compound	symmetry	functional	result
Cu$_5$NiMg$_6$	Immm	r2SCAN meta-GGA	real part of the relative permittivity at 633 nm -16; imaginary relative permittivity (2nk) at 633 nm 21
CrY$_2$K$_3$Se$_6$	C2/m	r2SCAN+rVV10	main component V$_{zz}$ of the EFG tensor at Y 2.24 ×10²¹ V/m²; η of the EFG at Y 0.01; main component V$_{zz}$ of the EFG tensor at Cr -0.40 ×10²¹ V/m²; η of the EFG at Cr 0.23; Cr quadrupolar coupling constant C$_Q$ (absolute value) 1.45 MHz; frequency of the uppermost Cr NQR line 0.733 MHz
La$_6$P$_5$S	C2/m	r2SCAN+rVV10	plasma frequency 2.88 eV; Fermi-surface rms average of v$_F$ 6.51 ×10⁵ m/s; ρλ 39.2 ×10⁻¹⁶ Ω m²; minimum plasma frequency 2.81 eV; max. plasma freq. 2.97 eV; ρλ along the most favorable axis 36.4 ×10⁻¹⁶ Ω m²
Ni$_3$CuO$_4$	Cmmm	r2SCAN+U	first-neighbor distance r(Cu–O) 2.00 Å; first-neighbor distance r(Ni–O) 2.01 Å
InPt$_2$Hf$_2$Sb	I$\bar{4}$2d	r2SCAN shifted to the HSE06 gap	calculated absorption edge offset above E$_g$ 0.40 eV; photon energy hν at the 10 per micron onset of direct absorption 2.09 eV; α$_{direct}$ at λ = 589 nm 11 per μm; ideal solar cell efficiency for a 0.5 μm thick absorber with direct absorption only 20.9 %
Cu$_2$Ag$_2$TeO$_6$	C2/m	r2SCAN meta-GGA	energy above the convex hull 11 meV/atom; cohesive energy per atom 3.70 eV atom⁻¹; ρ 6.23 g/cm³; ΔH$_f$ (incl. SOC) -0.703 eV atom⁻¹
K$_2$ZnNp$_3$O$_{12}$	C2/m, No. 12	r2SCAN meta-GGA	heat of formation -2.54 eV atom⁻¹
GaPtPdTi	I$\bar{4}$m2	r2SCAN meta-GGA	magnitude of the Ti spin magnetic moment with spin-orbit coupling 0.42 Bohr magnetons; magnitude of the Pd spin magnetic moment with spin-orbit coupling 0.20 Bohr magnetons; spin contribution to the total magnetic moment with SOC 0.90 μB per formula unit
Pt6Sn2B	C2/m	r2SCAN meta-GGA	mean Bader charge on platinum atoms -0.47 e; mean Bader charge on tin atoms 1.14 e; mean Bader charge on boron atoms 0.53 e
Ga$_4$Pd$_{13}$Y$_6$	Im$\bar{3}$m	r2SCAN meta-GGA	main component V$_{zz}$ of the EFG tensor at Y 1.61 ×10²¹ V/m²; η of the EFG at Y 0.00; main component V$_{zz}$ of the EFG tensor at Ga 9.28 ×10²¹ V/m²; η of the EFG at Ga 0.00; Ga quadrupolar coupling constant C$_Q$ (absolute value) 38.4 MHz; frequency of the uppermost Ga NQR line 19.2 MHz
C$_7$H$_7$BrN$_2$S	P$\bar{1}$	r2SCAN+rVV10	main component V$_{zz}$ of the EFG tensor at S 21.4 ×10²¹ V/m²; η of the EFG at S 0.42; S quadrupolar coupling constant C$_Q$ (absolute value) 35.9 MHz; frequency of the uppermost S NQR line 18.5 MHz; main component V$_{zz}$ of the EFG tensor at Br 73.2 ×10²¹ V/m²; η of the EFG at Br 0.08
CrAgRb$_2$S$_4$	Fddd	r2SCAN+rVV10	heat of formation -0.90 eV atom⁻¹
C8H12FeN2O4S	Pmc21	r2SCAN+rVV10	mean Fe spin moment together with the spin it induces in its surroundings 4 Bohr magnetons
MnCo$_2$S$_4$	Imma	r2SCAN meta-GGA	C11 150 GPa; C12 38.7 GPa; C13 61.0 GPa; C22 165 GPa; C23 59.9 GPa; C33 134 GPa
RhPd$_2$Sb	F$\bar{4}$3m	r2SCAN meta-GGA	minimum Pd–Pd interatomic distance 2.74 Å; first-neighbor distance r(Pd–Rh) 2.74 Å; first-neighbor distance r(Pd–Sb) 2.74 Å
BiY$_3$Se$_2$	P$\bar{3}$m1	r2SCAN+rVV10	interband ε$_2$ averaged over 800–2500 nm 18
Al$_3$Ga$_2$PdMg$_3$	P$\bar{6}$2m	r2SCAN meta-GGA	modulus of rigidity 19.9 GPa; modulus of elasticity 55.0 GPa; ν 0.38; ρ 4.16 g/cm³; bulk modulus 75.5 GPa; universal anisotropy index A^U 6.4
Au$_3$PtCa$_2$Ge$_4$	P$\bar{4}$m2	r2SCAN meta-GGA	density of states at the Fermi level with spin-orbit coupling 0.44 per eV per atom
Al$_6$Pd$_5$La$_3$	Pmmn	r2SCAN meta-GGA	first-neighbor distance r(Pd–Al) 2.58 Å; first-neighbor distance r(La–Pd) 3.03 Å
C$_{16}$H$_{11}$NOS	Cc	r2SCAN+rVV10	energy above the convex hull 219 meV/atom; cohesive energy per atom 5.34 eV atom⁻¹; ρ 1.46 g/cm³
EuGe$_2$I$_6$	C2/m	r2SCAN+rVV10 shifted to the HSE06 gap	n(589 nm) at 35° from c 2.32; refractive index at 589 nm in a direction 47° from the a axis 2.42; refractive index n along [010] at λ = 589 nm 2.47
SrAu2GaAl	P4/nmm	r2SCAN meta-GGA	bandwidth of hyperbolic dispersion 0.00 eV; interband ε$_2$ averaged over 800–2500 nm 37
La4Mg3Ga	P4/mmm	r2SCAN meta-GGA	real part of the relative permittivity at 633 nm -6.6; imaginary relative permittivity (2nk) at 633 nm 19
Sr$_3$Ba$_2$Sb$_4$	P2$_1$/c	HSE06 hybrid DFT	calculated E$_{gap}$ 0.78 eV
Zn$_3$Cu$_2$Nb	P4/mmm	r2SCAN meta-GGA	modulus of rigidity 61.8 GPa; modulus of elasticity 162 GPa; ν 0.31; ρ 8.49 g/cm³; bulk modulus 144 GPa; universal anisotropy index A^U 1.9
InAuEr	P$\bar{6}$2m	r2SCAN meta-GGA	reflectivity for light of wavelength 450 nm 47 %; reflectivity for light of wavelength 550 nm 60 %; reflectivity for light of wavelength 633 nm 57 %; reflectivity for light of wavelength 650 nm 58 %
CrTi$_2$Ge$_2$	P4/mbm	r2SCAN meta-GGA	position of the reflectivity dip 700 nm; reflectivity at the dip wavelength 47 %
Fe$_2$HfSc	P4/mmm	r2SCAN meta-GGA	average QTAIM atomic volume of Sc 11.4 Å³; average QTAIM atomic volume of Hf 14.7 Å³; average QTAIM atomic volume of Fe 19.6 Å³
Pm2O3	C2/m	r2SCAN meta-GGA	effective mass m$_n$* for electrons 15° away from [10$\bar{1}$] 0.75 m_e; effective mass m$_n$* for electrons 12° away from [101] 1.5 m_e; electron m* (∥ b) 2.8 m_e
YbAl3CmO7	Cmm2	r2SCAN meta-GGA	total magnetic moment 0.00 μB per formula unit
Fe$_3$Mn$_2$	P4/mmm	r2SCAN meta-GGA	reflectivity for light of wavelength 450 nm 59 %; reflectivity for light of wavelength 550 nm 62 %; reflectivity for light of wavelength 633 nm 61 %; reflectivity for light of wavelength 650 nm 61 %
Rb2Tl3NpS6	C2/m	HSE06 hybrid DFT	calculated min. direct gap 1.78 eV; calculated E$_g$ (with SOC) 1.33 eV; calculated E$_g$^dir (with SOC) 1.41 eV